Computed values

[r2SCAN+rVV10] amorphous Si36H27B21N16 at 2.011 g/cm³ (remark: a learned potential made the glass): elastic modulus (E) = 89.5 GPa, average bond length d_avg = 1.962 angstrom, formation energy per atom = -0.169 eV/atom, hydrostatic stress (compression positive) = 0.59 GPa
[r2SCAN+rVV10] a-SiNH (atomic ratio Si:N:H = 58:33:9, ρ = 2.416 g/cm³) (remark: a learned potential made the glass): elastic modulus (E) = 143 GPa, average number of nearest neighbors per atom = 3.60, average bond length d_avg = 1.997 angstrom, formation energy per atom = -0.470 eV/atom, hydrostatic stress (compression positive) = -2.7 GPa
[r2SCAN+rVV10] amorphous N38H32Si30 at 2.204 g/cm³ (remark: a learned potential made the glass): elastic modulus (E) = 98.5 GPa, average bond length d_avg = 1.742 angstrom, formation energy per atom = -0.730 eV/atom, hydrostatic stress (compression positive) = 0.084 GPa
[r2SCAN+rVV10] amorphous B49Si35H16 at 2.037 g/cm³ (remark: a learned potential made the glass): elastic modulus (E) = 116 GPa, average number of nearest neighbors per atom = 5.12, average bond length d_avg = 1.975 angstrom, formation energy per atom = 0.172 eV/atom, hydrostatic stress (compression positive) = -0.56 GPa
[r2SCAN+rVV10] a-SiCNH (atomic ratio Si:C:N:H = 52:10:29:9, ρ = 2.494 g/cm³) (remark: a learned potential made the glass): elastic modulus (E) = 170 GPa, average bond length d_avg = 1.937 angstrom, formation energy per atom = -0.400 eV/atom, hydrostatic stress (compression positive) = -3.4 GPa
[r2SCAN+rVV10] a-SiH (atomic ratio Si:H = 63:37, ρ = 1.960 g/cm³) (remark: a learned potential made the glass): elastic modulus (E) = 64.7 GPa, average number of nearest neighbors per atom = 4.01, average bond length d_avg = 2.341 angstrom, formation energy per atom = 0.189 eV/atom, hydrostatic stress (compression positive) = 1.8 GPa
[r2SCAN+rVV10] a-SiCNH (atomic ratio Si:C:N:H = 47:6:18:29, ρ = 2.487 g/cm³) (remark: a learned potential made the glass): elastic modulus (E) = 136 GPa, average number of nearest neighbors per atom = 3.77, average bond length d_avg = 2.016 angstrom, formation energy per atom = -0.223 eV/atom, hydrostatic stress (compression positive) = 7.5 GPa
[r2SCAN+rVV10] amorphous Si53H26N11C10 at 2.254 g/cm³ (remark: a learned potential made the glass): elastic modulus (E) = 110 GPa, average bond length d_avg = 2.116 angstrom, formation energy per atom = -0.0544 eV/atom, hydrostatic stress (compression positive) = 1.1 GPa